Task: estimate the ωB97M-V/C-PCM//B3LYP-D4 with no outer waters and a literature proton hydration energy result for the aqueous equilibrium CH2N4 ⇌ CHN4⁻ + H⁺ (ligand, in any protonation state: tetrazolate) (remark: the same calculation in ωB97M-V/SMD missed its lab check).
Answer: pK_a at 25 °C 5.7

Q: What does r2SCAN give for PbCdNa₂ (space group F4̄3m) (r2SCAN-relaxed structure)?
A: The ρ₀λ product (constant mean free path approximation) is 64.9 ×10⁻¹⁶ Ω m².

Task: estimate the HSE06 result for interstitial Ti in diamond cubic Si (space group Fd-3m) (remark: a lower state may be missing; less sure for a partly filled d or f shell; a charge may not be stable; this method missed its lab check).
Answer: charge-state transition level (2+/+) referenced to the VBM 0.13 eV and charge-state transition level (2+/+) under the CBM 1.01 eV
When Si (Fd-3m) is measured, the defect level above the valence band is 0.26 eV (for Ti, double donor (+/++), interstitial) and the defect level above the valence band is 0.28 eV (for Ti, double donor, interstitial).

Q: What does scalar-relativistic MP2 give for an isolated neutral F–Zn atom pair (lowest state found, E(AB) − E(A) − E(B)) (remark: not checked against measurements)?
A: The interaction energy at a separation of 0.15 Å is 9161.8 eV, the interaction energy at a separation of 0.2 Å is 5204.7 eV, the interaction energy at a separation of 0.25 Å is 3278.6 eV, the interaction energy at a separation of 0.3 Å is 2215.1 eV, the interaction energy at a separation of 0.35 Å is 1493.7 eV and the interaction energy at a separation of 0.4 Å is 1023.9 eV.